Within rev-vdW-DF2, the band of the Ti-N stretch of N bonded to two C and Ti (one mode per cell) at the reacting site after the step Ti(NMe2)4 → Ti(NMe2)3* + NMe2* on clean Ru(0001) surface (1.0 nm² surface cell) (remark: not checked against measurements; the product may have lower forms) is found to have an out-of-plane IR intensity per cell of 11 km/mol.

The band of the umbrella of CH3 bonded to C (mixed with the wag of CH2 bonded to C and O; 2 modes per cell) at the reacting site after the step O-H* + SiMe3(OEt) → O-SiMe2(OEt)* + CH4 on α-cristobalite SiO2(101) with a single-silanol density of 4.9 nm⁻² (1.6 nm² surface cell) was studied in r2SCAN+rVV10 (remark: not checked against measurements; the product may have lower forms), where its out-of-plane IR intensity per cell equals 0.8 km/mol.

The band of the symmetric Ru-Al stretch of Al bonded to eight Al and Ru (mixed with the motion of the slab's own bonds; one mode per cell) at the reacting site after the step RuCp2 → Ru(C5H5)* + C5H5* on clean Al(111) surface (1.1 nm² surface cell) was studied in PBEsol (remark: not checked against measurements; the product may have lower forms; less sure, as it couples to atoms that were held), where its out-of-plane IR intensity per cell equals 0.3 km/mol.

The band of the twist of SiH2 bonded to C and Si (mixed with the bend of SiH bonded to two Ge and Si; rock of CH3 bonded to Si; one mode per cell) at the reacting site after the step SiH3CH3(g) → SiH2CH3* + H* (at the two atoms of one dimer (bare Si and bare Si)) on bare Si0.25Ge0.75(001)-2×1 (2.5 nm² surface cell) was studied in PBEsol (remark: not checked against measurements; the product may have lower forms; rough, from few k-points), where its IR intensity per cell summed over both in-plane directions equals 200 km/mol.

Within PBEsol, the band of the bend of OH bonded to two Hf (the higher in wavenumber of 2 such; 2 modes per cell) at the reacting site after the step O-H* + MoOCl4 → O-MoOCl3* + HCl on hydroxylated m-HfO2(-111) surface (OH coverage: 2.3 nm⁻² terminal, 2.3 nm⁻² bridging) (1.3 nm² surface cell) (remark: not checked against measurements; other bonds also changed, which the equation doesn't show; the product may have lower forms) is found to have an out-of-plane IR intensity per cell of 8.4 km/mol.

The band of the torsion of NH2 bonded to Hf (2 modes per cell) at the reacting site after the step N-H* + N-Hf(NH2)3* → (N)2Hf(NH2)2* + NH3 (earlier: HfCl4 binds at N-H and loses Cl as HCl, then NH3 replaces the grafted group's Cl with NH2, releasing HCl (three times)) on (0001) face of beta-Si3N4 carrying 6.0 NH2 sites and 6.0 NH sites per nm² (1.5 nm² surface cell) was studied in r2SCAN+rVV10 (remark: not checked against measurements; the product may have lower forms; less sure, as it couples to atoms that were held), where its out-of-plane IR intensity per cell equals 1.3 km/mol.

Within r2SCAN+rVV10, the band of the Ga-O stretch of OH bonded to Ga and Mo (one mode per cell) at the reacting site before the step O-H* + O-MoO2Cl* → (O)2MoO2* + HCl (earlier: MoO2Cl2 binds at O-H and loses Cl as HCl) on amorphous InGaZnO4 slab bearing 6.9 OH per square nanometer of surface (1.2 nm² surface cell) (remark: not checked against measurements; one small patch, and a learned potential made the glass) is found to have an out-of-plane IR intensity per cell of 19 km/mol.

The band of the antisymmetric C-H stretch of CH3 bonded to Si (2 modes per cell) at the reacting site after the step SiH3CH3(g) → SiH3* + CH3* (at the two atoms of one dimer (bare Si and bare Si)) on Si(001)-2×1 with adsorbed H on all spectator sites (2.4 nm² surface cell) was studied in PBEsol (remark: not checked against measurements; the product may have lower forms), where its out-of-plane IR intensity per cell equals 0.0 km/mol.

The band of the wag of AsH2 bonded to Si (one mode per cell) at the reacting site after the step AsH3(g) → AsH2* + H* (at the two atoms of one dimer (bare Si and bare Si)) on bare Si0.5Ge0.5(001)-2×1 (2.5 nm² surface cell) was studied in r2SCAN+rVV10 (remark: not checked against measurements; the product may have lower forms), where its out-of-plane IR intensity per cell equals 4.0 km/mol.

The band of the bend of OH bonded to two Al (mixed with the Al-O stretch of O bonded to two Al and Zn; the 3rd highest in wavenumber of 4 such; 4 modes per cell) at the reacting site after the step O-SiMe3* + ZnEt2 → O-ZnEt* + SiMe3Et (earlier: SiMe3(NMe2) binds at O-H and loses NMe2 as HNMe2) on hydroxylated α-Al2O3(0001) with a bridging OH density of 15.3 nm⁻² (1.4 nm² surface cell) was studied in PBEsol (remark: not checked against measurements; another conformer than in r2SCAN+rVV10; the product may have lower forms; less sure, as it couples to atoms that were held; rough, from few k-points), where its IR intensity per cell summed over both in-plane directions equals 880 km/mol.

Within PBEsol, the band of the C-H stretch of CH3 bonded to C (the lower in wavenumber of 2 such; 2 modes per cell) at the reacting site after the step SiH3(NiPr2) → SiH3* + NiPr2* on bare Mo(110) (1.1 nm² cell) (remark: not checked against measurements; the product may have lower forms) is found to have an out-of-plane IR intensity per cell of 6.6 km/mol.

The band of the O-H stretch of hydrogen-bonded OH bonded to two Zr (one mode per cell) at the reacting site before the step O-H* + O-HfCl3* → (O)2HfCl2* + HCl (earlier: HfCl4 binds at O-H and loses Cl as HCl) on hydroxylated (-111) face of monoclinic-phase ZrO2 with bridge-bonded OH at an areal density of 4.5 nm⁻² (1.3 nm² surface cell) was studied in rev-vdW-DF2 (remark: not checked against measurements), where its out-of-plane IR intensity per cell equals 51 km/mol.